Calculated properties

KTaO3 (KTO) (R-3); PBEsol; volumetric mass density 5.906 g/cm3; average nearest-neighbor distance ⟨dNN⟩ 2.074 Å; a 5.431 Å; unit cell dimension c 17.70 Å; d_min(Ta–any atom) 1.936 Å [measured: KTaO3 (cubic, Pm-3m): density 7.015 g/cm³ (single crystal)]